bare (0001) face of ruthenium, RuO4 adsorbed on a full inhibitor layer of ethanol (bound by EtOH → C2H5O* + ½ H2; 5.7 per nm²), less one molecule per cell,, 1.57 nm² cell by rev-vdW-DF2//r2SCAN+rVV10 (remark: not checked against measurements; the adsorbed precursor is ionized, so this holds only at about one per cell) => molecular adsorption energy (negative if bound) -0.94 eV
amorphous Si₃N₄ surface with 4.3 NH₂ nm⁻² and 4.3 NH nm⁻², HfCl4 adsorbed on a full inhibitor layer of trichloro(propyl)silane (bound by Si(nPr)Cl3 + H* → SiC3H7Cl2* + HCl; 2.6 per nm²), less one molecule per cell,, 1.16 nm² cell by optB88-vdW//r2SCAN+rVV10 (remark: not checked against measurements; one patch of a glass that a learned potential made; the slab has a lower form) => molecular adsorption energy (negative if bound) -0.65 eV
amorphous SiO2 with 4.1 OH per nm², MoO2Cl2 adsorbed on a full inhibitor layer of ethanol (bound by EtOH + OH* → C2H5O* + H2O; 3.4 per nm²), 1.45 nm² cell by HSE06-D3(BJ)//r2SCAN+rVV10 (remark: not checked against measurements; one patch of a glass that a learned potential made; the slab has a lower form) => molecular adsorption energy (negative if bound) -0.70 eV
a-Al₂O₃ with a surface OH coverage of 7.2 per nm², MoOCl4 adsorbed on a full inhibitor layer of acetylacetone (enol) (bound by Hacac + OH* → C5H7O2* + H2O; 3.6 per nm²), 1.11 nm² cell by r2SCAN+rVV10 (remark: not checked against measurements; one patch of a glass that a learned potential made; the adsorbed precursor is ionized, so this holds only at about one per cell; the slab has a lower form) => molecular adsorption energy (negative if bound) -0.93 eV
bare (110) face of tungsten, HfCl4 adsorbed on a full inhibitor layer of butyl(dimethylamino)dimethylsilane (bound by SiMe2(nBu)(NMe2) → SiC8H20N* + ½ H2; 2.0 per nm²), less one molecule per cell,, 1.48 nm² cell by r2SCAN+rVV10 (remark: not checked against measurements; it binds more strongly between the inhibitors) => molecular adsorption energy (negative if bound) -0.59 eV